PdAu4Zn (C2/m)
functional: r2SCAN meta-GGA
bulk modulus K: 153 GPa

Ba4Rh2AgZn (P-6m2)
functional: r2SCAN+rVV10
bulk modulus K: 21 GPa

Sr3Si2B6O16 (P-1)
functional: r2SCAN meta-GGA
bulk modulus K: 95 GPa

Na7Al2Sb5 (P2_1/m)
functional: r2SCAN+rVV10
bulk modulus K: 30 GPa

MgHgO2 (C2/c)
functional: r2SCAN meta-GGA
bulk modulus K: 103 GPa

Sc3CP (Cmcm)
functional: r2SCAN meta-GGA
bulk modulus K: 114 GPa

monoclinic copper(II) fluoride (P2_1/c)
functional: r2SCAN meta-GGA
bulk modulus K: 84 GPa

SrAg2GaSi (I4mm)
functional: r2SCAN meta-GGA
bulk modulus K: 70 GPa

MgZr4S8 (C2/m)
functional: r2SCAN meta-GGA
bulk modulus K: 53 GPa

SrPd3Cu2 (P6/mmm)
functional: r2SCAN meta-GGA
bulk modulus K: 113 GPa

BaSr2CoF8 (P2/m)
functional: r2SCAN+U
bulk modulus K: 72 GPa

Ba2Rh5B4 (Fmmm)
functional: r2SCAN meta-GGA
bulk modulus K: 148 GPa

Nb4WMn5 (P4/mmm)
functional: r2SCAN meta-GGA
bulk modulus K: 246 GPa

Na3Cr(PO4)2 (C2/m)
functional: r2SCAN+U
bulk modulus K: 92 GPa

ScTaCr4 (F-43m)
functional: r2SCAN meta-GGA
bulk modulus K: 209 GPa

NbPd2Te3 (P21/m)
functional: r2SCAN+rVV10
bulk modulus K: 38 GPa